* Ge2Sb4STe7 (Cm), neutral Te vacancy (site 3 of 7), 42-atom cell, from the pure elements: HSE06 (remark: doubtful: it includes the strain energy of another functional's geometry) energy of formation 0.94 eV
* lonsdaleite germanium: OFR2 theoretical E_gap (HOMO-LUMO) 0.000 eV
* In3Ga2Al3P8 (Pm): HSE06 theoretical maximum gap around the Fermi energy 2.014 eV, theoretical E_gap (HOMO-LUMO) 2.014 eV
* Ba8Sr6Ir (R-3): HSE06 theoretical bandgap energy 0.00 eV
* Ta3Nb2C5 (Immm): SevenNet-0 (machine-learned potential) formation energy from the elements -0.60 eV atom⁻¹
* LaFeSi2 (Cmcm): rVV10 density of electronic states g(E) within roughly 0.2 eV on either side of the Fermi level 0.564 states/eV per atom
* HfTiZr6Pd4 (I4mm): PBEsol atomic volume 18.9 Å³ per atom
* CuV2F12 (P-1): r2SCAN+D3(BJ)-ATM largest local spin magnetic moment μ_spin 0.797 μB
* Hf3ZrCl8 (Cm): rVV10 crystallographic density D_x 5.825 g/cm³, average nearest-neighbour interatomic distance 2.614 Å, cell parameter a 11.67 Å, unit-cell edge length b 6.762 Å, length of lattice vector c 7.180 Å, conventional unit-cell parameter β 113.7 deg
* SnSi4C5 (P3m1), Ga_Si defect (site 1 of 4), 1 in every 16 substituted: mBEEF (remark: doubtful: it includes the strain energy of another functional's geometry) ΔE_sub 2.09 eV
* ZrW2Cr3N6 (P312): LDA total magnetic moment per atom 0.05 μ_B/atom
* GeSi5C5Sn (P3), As substituting for C (site 2 of 3), 1 in 30: r2SCAN+D3(BJ)-ATM (remark: doubtful: it includes the strain energy of another functional's geometry) ΔE_sub 2.76 eV
* Mn2TiSe4 (Cm), (010)-oriented surface, t_film = 8.7 Å: HSE06 density of electronic states g(E) within roughly 0.2 eV on either side of the Fermi level 0.156 states/eV per atom, spin polarisation near the Fermi level 100 %, largest local spin magnetic moment μ_spin 4.590 μB
* HfTiPt2Se8 (C2): LDA theoretical maximum gap around the Fermi energy 0.426 eV, theoretical E_gap (HOMO-LUMO) 0.426 eV
* Mn2ZnC (R-3m), Ge_C defect, 1 in every 7 substituted: PBEsol+DMFT largest screened d-shell local moment in the paramagnetic phase 2.233 μB, maximum instantaneous local moment of a d shell 2.750 μB
* Sr2CaCu2 (P4/mbm), Sr_Ca× defect, 30-atom supercell, elemental reference states: r2SCAN energy of formation 0.13 eV
* hafnium tritelluride (HfTe3) (P21/m): HSE06 density of electronic states g(E) within roughly 0.4 eV on either side of the Fermi level 0.219 states/eV per atom
* CdHg4SeTe4 (Imm2), (010) surface, 6.8 Å film: HSE06 theoretical bandgap energy 1.17 eV
* Hf2Zr2SnS10 (C2/m): rVV10 compression modulus 38 GPa
* Sc3CoAl3Sn2 (P-62m), (10-10)-oriented surface, t_film = 12.0 Å: LDA density of electronic states g(E) within roughly 0.2 eV on either side of the Fermi level 0.577 states/eV per atom
* YRhAu2 (I4/mmm): r2SCAN+SOC formation energy from the elements -0.71 eV atom⁻¹
* SnBiSbTe4, 2D sheet: LDA E_vac − E_CBM 4.54 eV
* Sr2LaAg6 (P6/mmm), (10-10)-oriented surface, t_film = 21.3 Å: PBEsol work function 3.28 eV
* Ni2Se3 (R-3c), Se_i× defect, 30-atom host supercell: HSE12 density of electronic states g(E) within roughly 0.4 eV on either side of the Fermi level 0.428 states/eV per atom
* In2Al3PAs4 (I-4m2), Sb substituting for As (site 1 of 2), 1 in 12: MACE-MPA-0 (machine-learned potential) ΔE_sub 0.61 eV
* Ba2ZnSn (Fm-3m): MACE-MPA-0+D3(BJ) (machine-learned potential) formation energy from the elements -0.46 eV atom⁻¹
* PtNi3GeSi3 (R3), Pd_Pt defect, 1 in every 4 substituted: AM05 (remark: doubtful: it includes the strain energy of another functional's geometry) ΔE_sub 0.01 eV
* SnZnSeTe (P63mc): r2SCAN-L reciprocal of the direction-averaged inverse hole effective mass 0.276 m_e
* CoNi5S8 (I-4m2), V_S× defect (next to 4 Ni), 28-atom supercell, elemental reference states: r2SCAN energy of formation 1.62 eV
* TaMo (C2/m), (010)-oriented surface, t_film = 9.0 Å: HSE06 work function 4.68 eV
* RhPt3 (P4/mmm): LDA (remark: doubtful: it includes the strain energy of another functional's geometry) formation energy from the elements 0.01 eV atom⁻¹
* Ga2AlAs3 (I-4m2), Si_Ga defect, -1.2% biaxial strain in the (001) plane, 1/10 doping: PBEsol ΔE_sub 1.39 eV